Calculated properties

Formula  Space group  experiment  Theory  Result
GaZn$_2$CuTe$_4$  I$\bar{4}$2m, no. 121  -  r2SCAN  density 5.76 g/cm³; energy above competing phases 5 meV/atom; cohesive energy 2.80 eV/atom
Si$_2$SBr$_2$  Cmcm, no. 63  -  r²SCAN+rVV10  density 2.93 g/cm³; energy above competing phases 65 meV/atom; cohesive energy 3.74 eV/atom
In$_6$HgK$_2$  P$\bar{3}$m1, no. 164  -  r2SCAN  density 6.10 g/cm³; cohesive energy 2.03 eV/atom; states at Fermi level 0.516 per eV per atom
Mo$_2$AlLiO$_8$  P2, no. 3  Mo2AlLiO8 (P-1): density 3.81 g/cm³ (single crystal, X-ray density, X-ray diffraction)  r2SCAN  density 4.81 g/cm³; energy above competing phases 32 meV/atom; cohesive energy 5.65 eV/atom